Computed values

With LDA, we obtain for rhombohedral InSc3S3Se3 (R3m) a directionally averaged hole effective mass (harmonic mean) of 0.565 m0.